Compound; Space group; Functional; Result
Br6InSnV; P312; HSE06; computed smallest valence-to-conduction band separation at the same k-point 0.69 eV
Na2Se4SnU; P2/m; r2SCAN+rVV10; "effective mass of holes in the b direction 0.63 m₀; effective hole mass along a direction tilted 6° from the normal to the a–b plane 30 m₀"
Fe4Ni5Rh4; I4/m; r²SCAN; "nearest-neighbour bond length d(Fe–Ni) 2.45 Å; minimum Ni–Ni interatomic distance 2.46 Å; nearest-neighbour bond length d(Fe–Rh) 2.51 Å"
Co3O6Sr; C2/m; r2SCAN+U; "B/G ratio 1.91; longitudinal sound velocity 6.46 km s⁻¹; transverse speed of sound 3.59 km s⁻¹; mean sound speed 3.99 km s⁻¹; Debye temperature (ΘD) 521 K; theoretical minimum κL 1.5 W/(m K)"
Al5Sr; P6/mmm; r²SCAN; "plasma energy ħω_p 6.37 eV; RMS Fermi velocity 8.98 ×10⁵ m/s; electrical resistivity times electron MFP 11.7 ×10⁻¹⁶ Ω m²; minimum unscreened plasma frequency 5.68 eV; ωp,max 7.57 eV; ρλ product along the best axis 8.86 ×10⁻¹⁶ Ω m²"
C4La3Ru; C2/m; r²SCAN; "interband contribution to ε2 at 3 eV 8.6; interband contribution to ε2 at 5 eV 7.4"
Ca2ClO4V; Pbcm; r²SCAN; "B/G ratio 1.75; longitudinal sound velocity 6.06 km s⁻¹; transverse speed of sound 3.45 km s⁻¹; mean sound speed 3.84 km s⁻¹; Debye temperature (ΘD) 458 K; theoretical minimum κL 1.2 W/(m K)"
MgO4Te; P21/c; r²SCAN; "mean Bader effective charge QB of Mg 1.78 e; mean Bader effective charge QB of Te 3.46 e; mean Bader effective charge QB of O -1.31 e"
RbKNa2I4; P2/m; HSE06; "computed smallest valence-to-conduction band separation at the same k-point 4.78 eV; bandgap calculated with spin–orbit coupling (SOC) 4.43 eV; computed Eg^dir (with SOC) 4.43 eV"
Na2ReCl6; R-3; r2SCAN+rVV10; "effective mass of holes in the a–b plane 3.1 m₀; hole effective mass along [001] 3.5 m₀"
AgAsO6Pd; P-31c; r²SCAN; "electric field gradient Vzz at O -14.4 ×10²¹ V/m²; EFG asymmetry (O) 0.10; O quadrupolar coupling constant CQ (absolute value) 8.94 MHz; position of the highest-frequency peak in the oxygen NQR spectrum 2.68 MHz"
Mg4AgIn3; P4/mmm; r²SCAN; electronic DOS at the Fermi energy 0.37 per eV per atom